Calculated properties

Calculations on gaseous WHEt5 (name: pentaethylhydridotungsten) with binary-encounter-Bethe (BEB) theory on G0W0 levels//ωB97X-D3(BJ) (remark: not checked against measurements) yield a total electron ionization (EI) cross-section maximum of 39.6 Å² and a peak position of the electron-impact ionization cross section of 68 eV.
With binary-encounter-Bethe (BEB) theory on Hartree-Fock orbitals with an ωB97M-V threshold, we obtain for gaseous In(MeCp)Me (name: methyl(methylcyclopentadienyl)indium) (remark: this method missed its lab check) a total electron ionization (EI) cross-section maximum of 21.2 Å².
With binary-encounter-Bethe (BEB) theory on G0W0 levels//ωB97X-D3(BJ), we obtain for gaseous MoCpCl2 (name: dichloro(cyclopentadienyl)molybdenum) (remark: not checked against measurements) a total electron ionization (EI) cross-section maximum of 24.3 Å² and a peak position of the electron-impact ionization cross section of 70 eV.
With binary-encounter-Bethe (BEB) theory on G0W0 levels//ωB97X-D3(BJ), we obtain for gaseous BEt3 (name: triethylborane) (remark: this method missed its lab check) a total electron ionization (EI) cross-section maximum of 20.6 Å².
Calculations on gaseous AgCl(CNMe) (name: chloro(methyl isocyanide)silver) with binary-encounter-Bethe (BEB) theory on G0W0 levels//ωB97X-D3(BJ) (remark: not checked against measurements) yield a total electron ionization (EI) cross-section maximum of 16.2 Å² and a peak position of the electron-impact ionization cross section of 76 eV.
Calculations on gaseous Te(NH2)2 (name: diamidotellurium) with binary-encounter-Bethe (BEB) theory on G0W0 levels//ωB97X-D3(BJ) (remark: this method missed its lab check) yield a total electron ionization (EI) cross-section maximum of 11.3 Å².
Calculations on gaseous SbCl2(NHtBu) (name: (tert-butylamido)dichloroantimony) with binary-encounter-Bethe (BEB) theory on G0W0 levels//ωB97X-D3(BJ) (remark: this method missed its lab check) yield a total electron ionization (EI) cross-section maximum of 25.3 Å².
With binary-encounter-Bethe (BEB) theory on Hartree-Fock orbitals with an ωB97M-V threshold, we obtain for gaseous TeO2F2 (name: difluorodioxotellurium) (remark: this method missed its lab check) a total electron ionization (EI) cross-section maximum of 7.32 Å².
With binary-encounter-Bethe (BEB) theory on G0W0 levels//ωB97X-D3(BJ), we obtain for gaseous Si(NiPr2) (name: (diisopropylamido)silicon) (remark: this method missed its lab check) a total electron ionization (EI) cross-section maximum of 23.9 Å².
Calculations on gaseous SiCl2(OH)2 (name: dichlorodihydroxysilane) with binary-encounter-Bethe (BEB) theory on Hartree-Fock orbitals with an ωB97M-V threshold (remark: this method missed its lab check) yield a total electron ionization (EI) cross-section maximum of 11.3 Å².